r2SCAN on HSE06 geometries run on 4H-silicon carbide (P63mc), Mg on the Si site adjacent to an O interstitial (Mg(Si)–O(i)), 4H polytype, charge +1, spin 1/2, on the quasi-cubic site of Si, about C1 symmetry, nucleus: Si with 4 C at 1.86 to 1.90 Å, 1.87 Å from the atom with the most spin (remark: the isotropic part lacks core polarization) finished: ²⁹Si Fermi contact term = 26.4 MHz, ²⁹Si anisotropic hyperfine parameter b (with A∥ = a + 2b) = 0.51 MHz
HISS run on carbon (Fd-3m), S on a lattice site (S(C)), net magnetization 0 μB (q = +2), 1 μB (q = +1) (remark: such values missed their lab check) finished: relaxation energy in charge state +2, from the equilibrium geometry of charge state +1 = 0.58 eV, S (q = +2, from the q = +1 geometry) = 7.8, effective harmonic phonon energy of the q = +2 potential energy curve in the +2/+1 configuration coordinate diagram = 75 meV, relaxation energy in charge state +1, from the equilibrium geometry of charge state +2 = 0.46 eV, S (q = +1, from the q = +2 geometry) = 7.1, effective harmonic phonon energy of the q = +1 potential energy curve in the +2/+1 configuration coordinate diagram = 66 meV
harmonic transition-state theory on RPBE//rev-vdW-DF2 run on bond scission of adsorbed CH3CHCH that gives CH2CHCH* and H* on iridium (100) finished: log10(k_1/s⁻¹), forward step, T = 200 °C = 7.3, log10(k_1/s⁻¹), forward step, T = 300 °C = 8.2, log10(k_1/s⁻¹), forward step, T = 400 °C = 8.8, base-10 logarithm of the per-site reverse rate constant in s⁻¹ at 300 °C and unit coverages = 4.4
r2SCAN meta-GGA run on amorphous In-Ga-Zn oxide (In:Ga:Zn = 1:2:1), Zn atom (bonded to 3 O and 1 H; to 4 O without the defect; 1.77 Å from the defect) at interstitial H (charge -1; as H on metal; nearest metals Zn at 1.6 Å, Zn at 1.8 Å, Zn at 2.9 Å, In at 3.3 Å and Ga at 3.5 Å) (remark: such values missed their lab check; a learned potential made the glass; usually not the lowest form at this charge; includes a lasting rearrangement of the glass) finished: ⁶⁷Zn NQCC (C_Q) = 20.0 MHz, asymmetry η_Q of the quadrupole coupling tensor = 0.68
DD-PBE0 on HSE06 geometries run on α-aluminium oxide, Ga on the Al site adjacent to Mg on the Al site (Ga(Al)–Mg(Al)), charge +2, spin 3/2, about C1 symmetry, nucleus: Mg with 6 O at 1.89 to 2.22 Å, part of the defect, 3.25 Å from the atom with the most spin (remark: the isotropic part lacks core polarization) finished: ²⁵Mg isotropic hyperfine coupling constant = 0.09 MHz, anisotropic ²⁵Mg hyperfine coupling constant b (A∥ = a + 2b) = -0.08 MHz
GGA-PBEsol run on copper (Fm-3m), Br atom adsorption on the (111) surface, unreconstructed vicinal (557) surface with A-type steps (close-packed, square microfacet), terrace width 12.4 Å, one Br per 7.6 Å of step length, Br in the hcp hollow site at the terrace center, bound to 3 terrace Cu atoms finished: height relative to the unrelaxed terrace = 1.99 angstrom, d_min(Br-Cu) = 2.48 angstrom
optB86b-vdW run on PtSe2 under SnSSe (S-Sn-Se from the bottom), AbC BaC-stacked bilayer, registry given bottom first, anions in caps, strained to a shared lattice constant a (remark: not checked against measurements) finished: electrostatic potential jump from the vacuum below to the vacuum above = 188.2 mV, rigid-layer shear (C) mode frequency = 16.8 cm⁻¹, interlayer breathing mode frequency in the rigid-layer approximation = 28.3 cm⁻¹
r2SCAN+rVV10 with HSE06 band edges run on Al2SbAs (P-4m2), Sn on the As site (Sn(As)), alloy with ordered site occupancies (remark: this method missed its lab check on levels) finished: ZPL energy for electron capture by the 0 charge state = 0.90 eV, d_FC (electron capture, initial charge state 0) = 0.17 eV, mean phonon energy ħω for electron capture at q = 0 = 34 meV, lower-bound estimate of the Huang–Rhys parameter S for electron trapping in charge state 0 = 4.9, classical electron capture barrier ΔE_b (initial charge 0) = 0.81 eV, full width at half maximum of the emission band at room temperature for electron capture at charge 0 = 0.23 eV